DFT results

When orthorhombic Na2SrSnSe4 (Fmm2) is calculated with DFT (r2SCAN), the electronic permittivity is 5.57.
We ran DFT (r2SCAN) on AgSb2Se3Cl (C2/m) and found that its electronic permittivity is 11.08.
When Li2SnO2 (P21/m) is calculated with DFT (r2SCAN), the electronic permittivity is 4.75.
When triclinic Na2Te5 (P-1) is calculated with DFT (r2SCAN), the electronic permittivity is 17.12.
When tetragonal AgGaGeSe4 (I-4) is calculated with DFT (r2SCAN), the electronic permittivity is 7.10, the lowest optical vibration at Γ is 47 cm⁻¹ and the highest vibration at Γ, with the longitudinal shift is 290 cm⁻¹.
When hexagonal NaAl11O17 (sodium beta-alumina) (P6_3/mmc) is calculated with hybrid DFT (HSE06), the electronic permittivity is 2.64, the lowest optical vibration at Γ is -13 cm⁻¹ and the highest vibration at Γ, with the longitudinal shift is 1136 cm⁻¹.
We ran DFT (r2SCAN) on ZrSeS2 (P21/m) and found that its electronic permittivity is 8.20.
When orthorhombic ZrSnO4 (Pnc2) is calculated with DFT (r2SCAN), the electronic permittivity is 4.42, the lowest optical vibration at Γ is 128 cm⁻¹ and the highest vibration at Γ, with the longitudinal shift is 770 cm⁻¹.